{"compound": "ThCd2", "space_group": "P6/mmm", "method": "r2SCAN+D3(BJ)-ATM", "remark": "doubtful", "density of states within about 0.2 eV of the Fermi level [states/eV per atom]": 0.792, "mean Fermi velocity [10⁵ m/s]": 4.574}
{"compound": "ordered Sn0.75Si0.25STe", "space_group": "P1, No. 1", "method": "LAK", "remark": "doubtful: it includes the strain energy of another functional's geometry", "energy of mixing from SiSTe and SnSTe in the P21/c structure [meV/atom]": 0.522}
{"compound": "stannite Cu2CdSnS4", "space_group": "I-42m, No. 121", "system": "silicon incorporated on the copper sublattice, on 1 of 8 sublattice sites", "method": "HSE06 hybrid DFT", "remark": "doubtful", "theoretical widest gap near the Fermi level [eV]": 0.603, "experiment": "undoped Cu2CdSnS4 (I-42m): band gap 1.41 eV"}
{"compound": "NbRuCu4", "space_group": "F-43m", "system": "Pd substituting for Ru, 12.5% Pd", "method": "r2SCAN meta-GGA", "lattice constant a [Å]": 6.721, "mean distance from the doped site to its 16 nearest neighbours [Å]": 2.833, "change in volume per atom [%]": 0.312}
{"compound": "Cs2BrClF12", "space_group": "R-3, No. 148", "method": "DFT-LDA", "volume [Å³ per atom]": 14.6}
{"compound": "ordered MoS1.25Te0.75", "space_group": "Pm, No. 6", "system": "antimony incorporated on the tellurium sublattice (site 1 of 3), on 1 of 6 sublattice sites", "method": "BEEF-vdW", "remark": "doubtful: the moment doesn't fit the electron count, so bands are partly filled on this k-mesh", "net spin moment of the cell [μB]": 0.876, "largest spin moment on one atom [μB]": 0.219}
{"compound": "ordered CaGa2Sn0.75Ge0.25", "space_group": "I4/mmm, No. 139", "method": "PET-MAD-S 1.6 (machine-learned potential)", "shear modulus (Hill average) [GPa]": 25.73, "Young's modulus (Hill average) [GPa]": 64.33, "highest zone-centre vibration of the computed cell [cm⁻¹]": 217.8, "energy of mixing from CaGa2Sn and CaGa2Ge in the P4/mmm structure [meV/atom]": -0.392, "Poisson's ratio (Hill average)": 0.250, "longitudinal speed of sound in a polycrystal [km/s]": 3.756}
{"compound": "PH4Br", "space_group": "P4/nmm, No. 129", "system": "2D sheet, 3-layer slab", "method": "TASK", "ionization potential [eV]": 7.49}
{"compound": "Fe2PtPdGaSi", "space_group": "P4mm, No. 99", "method": "r2SCAN meta-GGA", "lattice constant a [Å]": 3.548, "lattice constant c [Å]": 6.482, "density [g/cm³]": 10.40, "mean distance to the nearest neighbour [Å]": 2.429, "mean distance from Ga to its 9 nearest neighbours [Å]": 2.549}
{"compound": "Cu2InBi2Se2O4", "space_group": "I4/mmm, No. 139", "system": "tungsten incorporated on the bismuth sublattice, on 1 of 8 sublattice sites", "method": "rVV10", "density of states within about 0.4 eV of the Fermi level [states/eV per atom]": 0.185}
{"compound": "Zr2TiGeO8", "space_group": "C2/m, No. 12", "system": "neutral missing zirconium atom, 36-atom simulation cell, with respect to the elemental phases", "method": "HSE06 hybrid DFT", "defect formation energy [eV]": 16.93}
{"compound": "ZrTa5Ru6", "space_group": "P2/m", "method": "DFT (PBEsol)", "volume [Å³ per atom]": 15.7}
{"compound": "Zr3RhGa5", "space_group": "P-62m", "system": "(10-10) surface, 22.9 Å film", "method": "r2SCAN meta-GGA", "work function [eV]": 3.59}
{"compound": "Ga2NAs", "space_group": "Pm, No. 6", "system": "neutral missing arsenic atom (site 3 of 3), 24 atoms per supercell", "method": "HSE06 hybrid DFT", "density of states within about 0.4 eV of the Fermi level [states/eV per atom]": 0.112}
{"compound": "CdZn2STeSe", "space_group": "Cm, No. 8", "method": "r2SCAN meta-GGA", "mean electron mass [electron masses]": 0.13}
{"compound": "ordered Sb2AsTe1.5Se0.5", "space_group": "Cm, No. 8", "method": "r2SCAN+D3(BJ)", "density [g/cm³]": 6.199, "mean distance to the nearest neighbour [Å]": 2.689, "lattice constant a [Å]": 11.66, "lattice constant b [Å]": 4.136, "lattice constant c [Å]": 13.39, "β of the conventional cell [°]": 114.3}
{"compound": "TiTaMo2", "space_group": "P4/mmm", "system": "neutral Mo-on-Ta antisite, 32-atom cell, from the pure elements", "method": "r2SCAN meta-GGA", "defect formation energy [eV]": -0.05}
{"compound": "Cs2Te3", "space_group": "Cmc2_1, No. 36", "system": "barium incorporated on the cesium sublattice (8-fold site), doped with 8.33% barium", "method": "r2SCAN meta-GGA", "lattice constant a [Å]": 8.828, "lattice constant b [Å]": 11.91, "lattice constant c [Å]": 8.694, "mean distance from the doped site to its 8 nearest neighbours [Å]": 3.719, "change in volume per atom [%]": -2.973}
{"compound": "Y8NSe3S3", "space_group": "R-3m, No. 166", "method": "r2SCAN meta-GGA", "lattice constant a [Å]": 7.805, "lattice constant c [Å]": 19.59}
{"compound": "LiAlP2S6", "system": "lead incorporated on the phosphorus sublattice in a sheet, on 1 of 8 sublattice sites", "method": "DFT (PBEsol)", "electron affinity [eV]": 6.07}
{"compound": "NiCu2Al", "space_group": "R3m, No. 160", "system": "(11-20) surface plane, 5.2-Å-thick slab", "method": "DFT-LDA", "density of states within about 0.2 eV of the Fermi level [states/eV per atom]": 0.552}
{"compound": "SiSn", "space_group": "P2/m", "system": "neutral Si vacancy (site 3 of 3), 24-atom cell", "method": "N12", "density of states within about 0.4 eV of the Fermi level [states/eV per atom]": 0.250}
{"compound": "Pd3Cu", "space_group": "Pm-3m, No. 221", "method": "PET-OMAD-S (machine-learned potential)", "lowest optical phonon at the zone centre (negative if imaginary) [cm⁻¹]": 149.3}
{"compound": "Hf2CSb", "space_group": "R-3m, No. 166", "system": "(11-20) surface plane, 8.5-Å-thick slab", "method": "r2SCAN meta-GGA", "mean distance to the nearest neighbour [Å]": 2.414, "distance between the film's outermost nuclei [Å]": 7.621, "shortest distance between two atoms [Å]": 2.158}